compound	space group	case	method	result	experimental value
BaSrS2O8	R-3	-	HSE06 hybrid DFT	calculated smallest direct gap 7.790 eV; hole mass (harmonic mean over directions) 2.406 m_e; shear modulus (Hill average) 21.17 GPa; Young's modulus (Hill average) 54.80 GPa; elastic constant C11 75.90 GPa; elastic constant C12 36.28 GPa	-
zinc blende magnesium selenide	F-43m	+2.4% biaxial strain in the (001) plane, other dimensions held	MS2	calculated smallest direct gap 3.123 eV	unstrained MgSe (zinc blende, F-43m): band gap = 4.05 eV (300 K)
K2PtS2	Cmc21	at 2 GPa	evGW0@r²SCAN	calculated smallest direct gap 3.519 eV	-
tetragonal As4Ga2SiZn	I-42m	-1% biaxial strain in the (100) plane	HISS	calculated smallest direct gap 2.080 eV; energy relative to the unstrained cell 1.933 meV/atom; mean in-plane stress, positive in tension -1.438 GPa	-